Calculated properties

Q: What does r²SCAN give for wurtzite Zn<sub>0.67</sub>Mg<sub>0.33</sub>O doped with Ga (4.17% of cation sites), charge-compensated by cation vacancies (2.08% of cation sites) (stress-free, one quasi-random Zn29Mg16Ga2O48 cell, single domain) (remark: not checked against measurements)?
A: The elastic constant C11 is 198 GPa, the elastic constant C12 is 113 GPa, the elastic constant C13 is 98 GPa, the elastic constant C33 is 180 GPa and the elastic constant C44 is 43 GPa.